Q: What does r2SCAN give for MnRh2Al3 (P4/mmm, #123) (remark: doubtful)?
A: The bulk elastic modulus is 153 GPa.

Task: estimate the EAM (force field) result for Pd2PtAu7Ag (Cm, #8).
Answer: bulk elastic modulus 164 GPa

Task: estimate the r2SCAN result for CsPbIBr2 (Cmc21).
Answer: bulk elastic modulus 16 GPa

Task: estimate the PBEsol result for Hf2GaC (P6_3/mmc, #194).
Answer: bulk elastic modulus 149 GPa